DFT results

With LDA, we obtain for a neutral As-on-Sb antisite (site 1 of 5) in In2Al4AsSb5 (space group P1) (24-atom cell, from the pure elements) (remark: doubtful: it includes the strain energy of another functional's geometry) a defect formation energy of -0.27 eV.
With PBEsol, we obtain for the (101) surface of BaHo2PdO5 (space group P4/mbm) (4.3 Å film) an electron affinity of 3.23 eV.
Calculations on O substituting for S in Cu2CdGeS2Te2 (space group Fmm2) (1 out of 8) with HSE06 yield a substitution energy of -0.39 eV.
Calculations on SrMg2P2(11-20) (space group P-3m1) (12.8-Å-thick slab) with r2SCAN yield an ionization potential of 4.45 eV.
With vdW-DF3-opt1, we obtain for CaYCu2Ga4 (space group Amm2) a density of states within about 0.2 eV of the Fermi level of 0.323 states/eV per atom.
With MS0, we obtain for CdSr4O5 (space group C2/m) (remark: doubtful: it includes the strain energy of another functional's geometry) an energy of formation of -2.53 eV per atom.
With HSE06, we obtain for Ba4Pd4LiAg3Zn4 (space group R3m) an energy of formation of -0.47 eV per atom.
With r2SCAN+SOC, we obtain for SrRh2Sn2(101) (space group I4/mmm) (12.3-Å-thick slab) a density of states within about 0.2 eV of the Fermi level of 0.610 states/eV per atom.
Calculations on Cs2RbAsF6 (space group Fm-3m) with r2SCAN-L yield a calculated smallest direct gap of 4.668 eV.
With PBEsol, we obtain for SrLaAg2Ge2(11-20) (space group P-3m1) (9.1-Å-thick slab) a work function of 3.64 eV.
Calculations on Sr2PbSnO6(010) (space group P2_1/c) (5.9-Å-thick slab) with HSE06 yield a surface energy of 0.91 J/m².
With PBEsol, we obtain for a film, in (001) orientation, of CuBiO3 (~13 Å thick, indexed on the ordered crystal's axes) an ionization potential of 5.38 eV.
Calculations on Hg substituting for Zn in ilmenite-type ZnTiO3 (1 out of 8) with PET-OMat-S (machine-learned potential) yield a substitution energy of 3.00 eV.
Calculations on CaFeO2Cl(100) (space group C2/m) (4.7-Å-thick slab) with HSE03 (remark: not the ground state; doubtful: this k-mesh is coarse for a metal) yield a work function of 5.16 eV.
With r2SCAN+rVV10, we obtain for Ga substituting for Al in Sc6Al2N (space group Fm-3m) (1 out of 8) a substitution energy of -0.38 eV.
With r2SCAN, we obtain for As substituting for Te in Cd3ZnSe3Te (space group R3m) (1 out of 4) a substitution energy of 1.64 eV.
With SCAN+rVV10, we obtain for a film, in (110) orientation, of Al2PAs (approx. thickness 8 Å, Sb instead of the outermost As) an electron affinity of 4.33 eV.
With PBEsol, we obtain for SrCeN2(11-20) (space group R-3m) (10.8-Å-thick slab) a surface energy of 1.26 J/m².
Calculations on Y2Ni6B (space group Fm-3m) with MACE-MPA-0 (machine-learned potential) yield a volume of 13.5 Å³ per atom.
Calculations on TiNi4P2 (space group P4_2/mnm) with PET-OMat-S (machine-learned potential) yield a shear modulus (Hill average) of 71.53 GPa, a Young's modulus (Hill average) of 190.9 GPa, an elastic constant C11 of 267.6 GPa, an elastic constant C12 of 140.4 GPa, an elastic constant C13 of 163.3 GPa and an elastic constant C33 of 262.8 GPa.
With PET-OMat-S (machine-learned potential), we obtain for Ag2In2STe3 (space group C2) a volume of 32.3 Å³ per atom.
Calculations on Ir2AlGaO8 (space group Imm2) with r2SCAN yield a density of 8.431 g/cm³, a mean distance to the nearest neighbour of 1.898 Å, a lattice constant a of 6.296 Å, a lattice constant b of 6.297 Å, a lattice constant c of 6.053 Å and a mean distance from Ga to its 6 nearest neighbours of 1.960 Å.
Calculations on Zr3NbN3(001) (space group Cmcm) (11.5-Å-thick slab) with r2SCAN+SOC yield a density of states within about 0.2 eV of the Fermi level of 0.524 states/eV per atom.
Calculations on Ba2SrS3 (space group Immm) with r2SCAN+D4 (remark: doubtful) yield a mean electron mass of 0.44 electron masses.